Within LDA, IrIn2O6 (space group Pnnm) is found to have a density of states within about 0.4 eV of the Fermi level of 0.541 states/eV per atom. Pd6 Sb2 Si1 (space group P31m, trigonal) was studied in r2SCAN+rVV10, where its density of states within about 0.4 eV of the Fermi level equals 0.330 states/eV per atom.